First-principles data

| Formula | Symmetry | System | Functional | Remark | Result |
|---|---|---|---|---|---|
| monoclinic O14P2Sr2Te2Zn3 | P2_1/c, No. 14 | holes | r2SCAN + spin-orbit coupling | The holes are so heavy that they may hop rather than move in bands, which the calculation assumes | Seebeck coefficient (1e+18 cm⁻³ doping, 600 K) 792 uV/K; Seebeck coefficient (1e+19 cm⁻³ doping, 600 K) 593 uV/K; Seebeck coefficient (1e+20 cm⁻³ doping, 600 K) 394 uV/K; Seebeck coefficient (1e+21 cm⁻³ doping, 600 K) 191 uV/K |
| orthorhombic sodium iodate | Pnma, No. 62 | - | r²SCAN | - | one-dimensional rms displacement of Na atoms at 298 K 0.124 Å; one-dimensional rms displacement of I atoms at 298 K 0.105 Å; one-dimensional rms displacement of O atoms at 298 K 0.129 Å |
| dolomite CaMg(CO3)2 | R-3 | - | r²SCAN | - | lattice dilation term of the bandgap temperature coefficient at 300 K -0.06 meV/K; thermal-expansion term of the zero-point band-gap renormalisation -14 meV; ΔE_g(300 K) from thermal expansion (incl. zero-point) -25 meV |
| BaPdV2O8 | P-3 | - | r²SCAN | - | √⟨u_c²⟩ of Ba at 298 K 0.090 Å; rms vibrational amplitude of barium in a direction perpendicular to c at 298 K 0.116 Å; √⟨u_c²⟩ of Pd at 298 K 0.077 Å; rms vibrational amplitude of palladium in a direction perpendicular to c at 298 K 0.065 Å; √⟨u_c²⟩ of V at 298 K 0.082 Å; rms vibrational amplitude of vanadium in a direction perpendicular to c at 298 K 0.074 Å |
| orthorhombic BaCuLaTe3 | Pnma, No. 62 | - | r2SCAN+rVV10 | - | largest phonon frequency in the Brillouin zone 177 1/cm; highest LO phonon frequency at Γ 177 1/cm; average phonon wavenumber 96 1/cm; θ_D (from mean phonon frequency) 184 K; widest gap in the phonon density of states 0 1/cm; zero-point vibrational energy (ZPVE) 17.8 meV atom⁻¹ |
| monoclinic Al4O8Ti | C2/m, No. 12 | holes | r2SCAN + spin-orbit coupling | The holes are so heavy that they may hop rather than move in bands, which the calculation assumes | Seebeck coefficient (1e+18 cm⁻³ doping, 600 K) 806 uV/K; Seebeck coefficient (1e+19 cm⁻³ doping, 600 K) 608 uV/K; Seebeck coefficient (1e+20 cm⁻³ doping, 600 K) 410 uV/K; Seebeck coefficient (1e+21 cm⁻³ doping, 600 K) 213 uV/K |
| face-centered cubic cobalt metal | - | - | r²SCAN | - | averaged Co self-IFC 162 N/m |
| orthorhombic CaInPt | Pnma, No. 62 | - | r²SCAN | - | rms displacement of Ca along the a axis at 298 K 0.100 Å; rms displacement of Ca along the b axis at 298 K 0.105 Å; √⟨u_c²⟩ of Ca at 298 K 0.101 Å; rms displacement of Pt along the a axis at 298 K 0.096 Å; rms displacement of Pt along the b axis at 298 K 0.096 Å; √⟨u_c²⟩ of Pt at 298 K 0.093 Å |